Computed values

crystal, space group, functional, ρ_calc [g/cc], energy relative to competing phases [meV atom⁻¹], atomization energy per atom [eV per atom], experiment
ScVO4, "P-1, no. 2", r2SCAN+rVV10, 4.14, 32, 6.56, ScVO4 (I41/amd): density 3600 kg/m³